Computed values

Formula & Symmetry & Case & Functional & Remark & Result & observed \\
\hline
η-Sn$_{4}$Au(001) surface & Ccce & film 13.1 angstroms in thickness & DFT (PBEsol) & doubtful: it includes the strain energy of another functional's geometry & surface formation energy 0.63 J/m2 & - \\
lithium thiogallate(11-20) surface & R3m & film 3.6 angstroms in thickness & DFT (PBE) & - & CBM depth below vacuum 3.32 eV & - \\
ZnSiN2 & P3m1 & (11-20) surface, 6.1 Å film & DFT (PBEsol) & - & CBM depth below vacuum 4.10 eV & - \\
W2MoN3 & Cm & V substituting for Mo, 1 in 6 & rVV10 & doubtful: it includes the strain energy of another functional's geometry & substitution energy -1.99 eV & - \\
sodium telluride & Pnma & As-on-Te substitution ($\mathrm{As_{Te}}$), substitution level 1/8 & DFT (PBE) & - & net spin magnetization integrated over the cell 1 Bohr magnetons; maximum spin magnetic moment on a single atom 0.235 Bohr magnetons & - \\
Zr$_{2}$HfS$_{6}$(11-20) surface & P-3m1 & film 9.4 angstroms in thickness & r2SCAN+rVV10 & - & ionization energy 5.42 eV & - \\
titanium monoselenide(001) surface & Pnma & film 9.3 angstroms in thickness & r2SCAN meta-GGA & - & WF 3.96 eV & - \\
tin carbide(001) surface & Pnnm & film 3.5 angstroms in thickness & PW91 & - & ionization energy 4.19 eV & - \\
MgZrRuGa & F-43m & (110) surface, 9.1 Å film & PET-OMAD-S (machine-learned potential) & - & surface formation energy 1.34 J/m2 & - \\
pyrochlore cadmium pyrotantalate & - & Li-on-Cd substitution ($\mathrm{Li_{Cd}}$), substitution level 1/8 & DFT (PBEsol) & - & net spin magnetization integrated over the cell 0.998 Bohr magnetons; maximum spin magnetic moment on a single atom 0.483 Bohr magnetons & - \\
carbon & Fmmm & two-dimensional structure, 3L & rev-vdW-DF2 & - & average nearest-neighbor distance 1.423 Å; height difference Δz between the highest and lowest atoms 6.693 Å; mean interlayer spacing ⟨d⟩ 3.346 Å & - \\
BiInAg$_{2}$Li$_{4}$ & R3m & neutral vacancy on the Ag sublattice ($\mathrm{V_{Ag}}$) (next to 1 Bi, 3 In and 10 Li), 32-atom supercell, referenced to the pure elements & PET-OMat-S (machine-learned potential) & - & E$_{form}$ 0.91 eV & - \\
Cd$_{5}$S$_{2}$SeTe$_{2}$ & Cm & neutral vacancy on the S sublattice ($\mathrm{V_{S}}$) (site 2 of 2), 30-atom supercell, referenced to the pure elements & r2SCAN+D4 & doubtful: it includes the strain energy of another functional's geometry & E$_{form}$ 3.12 eV & - \\
NaCl-type hafnium carbide(110) surface & - & film 4.9 angstroms in thickness & DFT (PBEsol) & - & surface formation energy 4.02 J/m2 & HfC (phase not stated): mean surface energy = 2.13 J/m² (1723 K, multiphase equilibrium) \\
NbSSe & P-3m1 & - & PBE+D3(BJ) & - & average volume per atom 19.9 Å³/atom & - \\
Ag2Cd & P63/mmc & - & r2SCAN meta-GGA & doubtful: it includes the strain energy of another functional's geometry & enthalpy of formation 0.05 eV atom⁻¹ & - \\